Simulation summary

Compound & Space group & Theory & Remark & Largest atomic moment [μB] \\
\hline
NaGdCd₁₀O₈S₄ & P1 & r²SCAN & the magnetic order is undecided & 6.81 \\